{"formula": "TbBeGeH", "sg": "#129", "xc": "DFT (r2SCAN)", "formation energy [eV atom⁻¹]": -0.64}
{"formula": "GaVO4", "sg": "I41md", "xc": "r2SCAN+U", "formation energy [eV atom⁻¹]": -2.16}